Calculated properties

An O atom (bonded to 1 In, 1 Ga and 1 Zn at 1.81 to 2.15 Å) in In-Ga-Zn oxide (amorphous, 1:1:2 metal atomic ratio) (quenched sample no. 7, free of defects) was studied in r2SCAN with semicore states (remark: such values missed their lab check; a learned potential made the glass), where its ¹⁷O quadrupole coupling constant (C_Q) equals 4.42 MHz.

Within r2SCAN+rVV10//rev-vdW-DF2, CH3CH2I* → CH3CHI* + H* on Rh(111) with 2.5 Me-amd per nm² (1.57 nm² cell, Me-amd: N,N'-dimethylacetamidinate) (remark: the same calculation in rev-vdW-DF2 missed its lab check on clean surfaces' barriers; the barrier may be too high, as the path starts above the reactants' lowest state; the slab's lower magnetic state isn't used; the clean surface's cell may differ in width; the clean surface's value is doubtful) is found to have an E_TS(covered) − E_TS(clean), both relative to the gas phase of 1.06 eV.

The reaction Al* + 3 F* + CH4(g) → Al vacancy + AlF2(CH3)(g) + HF(g) at a top Al atom (originally bonded to 3 F and 3 O) on fluorinated α-Al2O3(0001) with 10.2 F/nm² (rebuilt surface structure, A_cell = 1.37 nm²) was studied in rev-vdW-DF2//r2SCAN+rVV10 (remark: r2SCAN+rVV10 missed its lab check on which materials etch; the surface has many rebuilt forms, and lower ones may exist), where its overall energy of reaction per atom etched equals 5.75 eV.

Within RPBE, substitutional Mo at the Σ5(210)[001] symmetric tilt grain boundary in fcc Cu (0.14 nm² of GB area per Mo atom, stretched perpendicular to the GB plane at 0 K, in-plane lattice parameters fixed, bicrystal of 30 sites, 3.6 Å minimum width, GBs 12 Å apart, strain measured from the undoped bicrystal length, tension taken as positive) is found to have a σ_nn(ε = 18%) of 15.3 GPa, a σ_nn(ε = 21%) of 16.0 GPa, a σ_nn(ε = 24%) of 16.4 GPa, a σ_nn(ε = 27%) of 16.6 GPa, a σ_nn(ε = 27.75%) of 16.7 GPa and a σ_nn(ε = 28.5%) of 16.6 GPa.